formula; symmetry; case; theory; remark; result
SrCa2Al; -; (110) slab, about 8 Å thick (on the ordered crystal's own axes), with Y for the outermost Ca; HSE06; -; calculated VBM–CBM gap 0.00 eV
Nb3Au2; I4/mmm; (1 1 0) face, 4.8 Å film; vdW-DF2; doubtful: it includes the strain energy of another functional's geometry; surface energy γ 1.15 J/m²
ScV2Ga4; I4/mmm; (101) surface, 16.0 Å film; PBEsol; -; surface energy γ 1.77 J/m²
BaSnF6 (barium hexafluorostannate); Fm-3m; -; MS-B86bl; -; "calculated maximum gap around the Fermi energy 6.540 eV; calculated energy separation between the highest filled and lowest empty states 6.540 eV"
Li2InAlSe4; I-42m; neutral Li vacancy, 40-atom cell; r2SCAN; -; "M_tot per cell 1 μ_B; largest local spin magnetic moment μ_spin 0.118 μ_B"
Pd6CuZn2; Fmmm; (1 0 0) face, 8.0 Å film; vdW-DF-cx; doubtful: it includes the strain energy of another functional's geometry; surface energy γ 2.03 J/m²
BiAsSe; Pnma; (1 1 0) face, 7.0 Å film; mBEEF; -; E_vac − E_CBM 4.51 eV
SiSbSe3; -; neutral selenium vacancy (V_Se) in a sheet, 30-atom cell; LDA; doubtful; ionization potential (IP) 5.24 eV
PtZn3; Pmmn; (100) surface, 8.7 Å film; HSE06; -; calculated VBM–CBM gap 0.00 eV
InGaAs2; -; (110) slab, about 8 Å thick, with P for the outermost As; LDA; -; E_vac − E_CBM 4.29 eV
AuZn5; P21/m; (1 0 0) face, 7.7 Å film; HSE06; -; calculated VBM–CBM gap 0.00 eV
MnGa2SbO8; Cmmm; -; PBEsol; -; "DOS within ~0.4 eV of E_F 0.261 states/eV per atom; spin polarization around the Fermi energy 72.81 %; largest local spin magnetic moment μ_spin 1.967 μ_B"
ZnBi2F12; P-1; two-dimensional (2D) nanosheet, 2 layers; HISS+SOC; -; ionization potential (IP) 12.99 eV
Ga2SSeTe; Cm; (010) surface, 5.8 Å film; GW (G₀W₀@r2SCAN); -; calculated VBM–CBM gap 3.77 eV
Al2In2PAsSb2; Amm2; -; PBEsol; -; formation energy per atom -0.17 eV per atom
Ba2NCl; R-3m; sulfur on the chlorine site (S_Cl), 1 in 7; r2SCAN; -; "M_tot per cell 1 μ_B; largest local spin magnetic moment μ_spin 0.149 μ_B"
KAuCdS2; P2/c; (0 1 0) face, 21.4 Å film; vdW-DF-C09; -; surface energy γ 0.73 J/m²
CaHf2Ir2; I4/mmm; (1 0 0) face, 8.8 Å film; optB86b-vdW; -; calculated VBM–CBM gap 0.00 eV
BaCuBiTe3; P-1; neutral bismuth vacancy (V_Bi), 36-atom cell; PBEsol; doubtful; "M_tot per cell 0.195 μ_B; largest local spin magnetic moment μ_spin 0.022 μ_B"
BaSrBi; P4/nmm; -; vdW-DF2; -; DOS within ~0.4 eV of E_F 1.013 states/eV per atom
AcZnPO; P4/nmm; (1 0 0) face, 6.1 Å film; HSE06; -; calculated E_g^dir 1.525 eV
ZrTi5C6; C2/m; (010) surface, 13.9 Å film; r2SCAN+SOC; -; DOS within ~0.2 eV of E_F 0.289 states/eV per atom
Mg2Au2Ag; P4/mbm; -; HISS; -; DOS within ~0.4 eV of E_F 0.260 states/eV per atom
SrMnF6; R-3m; (11-20) face, 3.6 Å film; PBEsol+U; -; E_vac − E_CBM 5.71 eV